AgAu$_{5}$Pd$_{6}$ in P2/m | DFT (r2SCAN) | isotropic shear modulus μ (Hill approximation) 43.28 GPa | VRH-averaged elastic modulus E 119.4 GPa | ν$_{VRH}$ 0.379 | aggregate compressional wave velocity V$_{P}$ 3.866 km s⁻¹ | S-wave velocity of the polycrystalline material 1.707 km s⁻¹ | Debye temperature Θ$_{D}$ from the average sound velocity 227.1 K
Cr3Si-type Mo$_{3}$Pt | WC+SOC | D(E) averaged from about 0.2 eV below to about 0.2 eV above E$_{F}$ 0.935 states/eV per atom